Calculated properties

formula, space group, functional, formation energy [eV/atom]
tetragonal MnCo4 intermetallic, "I4/m, tetragonal", r2SCAN, -0.02